DFT results

Crystal & Symmetry & Theory & Alloy formation enthalpy from the Fm-3m parent compounds AgCl and AgBr [meV per atom] \\
\hline
ordered AgBr$_{0.5}$Cl$_{0.5}$ & P4/mmm, No. 123 & vdW-DF-cx & 7.490 \\